| compound | system | theory | remark | specific resistance added to the clean boundary's [fΩ m²] | specific resistance [fΩ m²] | mean electron reflection probability [%] | Landauer conductance per area [×10¹⁵ S/m²] |
|---|---|---|---|---|---|---|---|
| zinc at the Σ5 [001](210) symmetrical tilt grain boundary in fcc copper | substitutional solute on the Cu site, 7.0 atoms nm⁻² | PBEsol + Landauer transport | the same calculation in r2SCAN missed its lab check on pure metals' clean boundaries; may not be converged | -0.005 | 0.134 | 13.4 | 1.004 |
| O solute at the bcc Mo Σ13 (510)[001] STGB | interstitial site, solute coverage 1.32 atoms/nm² | PBEsol + Landauer transport | the same calculation in r2SCAN missed its lab check on pure metals' clean boundaries; may not be converged | 0.117 | 0.677 | 46.2 | 0.6832 |
| B in fcc Ir (at the Σ3 (112)[1-10] STGB) | interstitial site, solute coverage 2.76 atoms/nm² | PBEsol + Landauer transport | the same calculation in r2SCAN missed its lab check on pure metals' clean boundaries; may not be converged | -0.050 | 0.513 | 50.8 | 0.9899 |
| H at the Σ7 (21-30)[0001] symmetric tilt grain boundary in hcp Ru | interstitial, 1.64 solute atoms per nm² | LAK + Landauer transport | the same calculation in r2SCAN missed its lab check on pure metals' clean boundaries; may not be converged | -0.001 | 0.578 | 45.9 | 0.7944 |
| Ti substituting for Ni at the Σ5 (310)[001] symmetric tilt grain boundary in CsCl-type NiAl | 3.86 solute atoms per nm² | LAK + Landauer transport | the same calculation in r2SCAN missed its lab check on pure metals' clean boundaries; may not be converged | 0.554 | 1.15 | 53.4 | 0.4650 |
| phosphorus incorporated on the ruthenium sublattice at the Σ5 (310) symmetric tilt grain boundary about [001] in CsCl-type RuAl | 3.55 solutes per nm² of boundary | r²SCAN + Landauer transport | this method missed its lab check on pure metals' clean boundaries; the solute changed the boundary's structure; may not be converged | -0.12 | 2.27 | 74.8 | 0.3296 |